DFT results

We ran r²SCAN on K2Mn2AsP [P4mm] and found that its electron effective mass is 1.77 electron masses.